{"formula": "C2H5-precovered (4.7 nm⁻²), Al-terminated RuAl(100) with adsorbed Al(C2H5)3", "case": "surface cell area 1.07 nm²", "xc": "rev-vdW-DF2", "maximum Al-C bond length within the adsorbate [Å]": 1.99, "carbon–carbon bond length in the adsorbate [Å]": 1.54}